First-principles data

BEEF-vdW on rev-vdW-DF2 geometries gives an ordered monolayer of the phosphonic acid C10H6F17O3P (R-PO(OH)2 → RPO3H* + ½ H2, R = 1H,1H,2H,2H-perfluorodecyl) on pristine Cu(111) (2.6 molecules per nm², 1 per cell) (remark: this kind of calculation missed its lab check; such changes were mostly too negative) a change in work function after coating (Δφ) of -0.74 eV.
rev-vdW-DF2 predicts that an ordered monolayer of the thiol C11H24S (R-SH → RS* + H*, R = undecyl, H* on a surface anion) on pristine α-Al2O3(0001) (5.11 molecules per nm², 1 per cell) (remark: this kind of calculation missed its lab check; such changes were mostly too negative) has a coating-induced work function change Δφ from the vacuum level shift under flat-band conditions of 0.50 eV.